First-principles data

an extra Rh atom in amorphous SiOₓ with x = 1.5, charge -1, Fermi level at mid-gap, mean over cells' lowest sites; PBEsol on r²SCAN geometries (remark: not checked against measurements; the glass is a bond-switching model); solution energy with bulk rhodium as the reference state: 1.37 eV; solution energy relative to a free Rh atom: -5.30 eV
fluorinated monoclinic HfO2(001), with 7.6 bridging F per nm², surface Hf atom (bonded to 4 O and 2 F, and to N of the adsorbate; 0.9 Å below the adsorbate-free surface's top heavy atom; one of 2 alike) beside intact adsorbed Hf(NMe2)4, coverage 0.95 per nm²; HSE06 ΔSCF on r²SCAN+rVV10 geometries (remark: its lab check passed, but had no case like this; one of several forms of this termination; the surface is metastable, as it has a lower form; its calibration, in a metal, may not carry over; less sure for a transition metal in a compound); binding energy E_b of the hafnium 4f7/2 level with respect to the vacuum level of the surface without adsorbates (calibrated to one measured line): 22.53 eV
clean Ge(100)-p(2×2) surface with asymmetric dimers, C atom (bonded to 2 F and C, and to Ge of the surface; C-F 1.37 Å, C-C 1.50 Å, C-surface Ge 2.05 Å) of intact adsorbed hexafluorobutadiene, surface coverage 0.78 nm⁻²; r²SCAN ΔSCF on r²SCAN+rVV10 geometries (remark: not checked against measurements); C 1s BE shift (reference: C attached to C and 2 F in C4F6 vapor): -3.01 eV; initial-state C 1s binding energy shift with respect to C bound to 2 F and another C in gaseous C4F6: -0.82 eV; C 1s final-state shift vs. C with 2 F and one C as nearest neighbors in C4F6 vapor: -2.19 eV
aluminum arsenide (No. 216), biaxial tension, ε_xx = ε_yy, σ_zz = 0, z ⊥ (100); PBEsol; average biaxial true stress at 12% equibiaxial strain: 8.90 GPa; average biaxial true stress at 14% equibiaxial strain: 9.78 GPa; average biaxial true stress at 16% equibiaxial strain: 10.2 GPa; average biaxial true stress at 18% equibiaxial strain: 10.4 GPa; average biaxial true stress at 19% equibiaxial strain: 10.2 GPa; average biaxial true stress at 20% equibiaxial strain: -2.81 GPa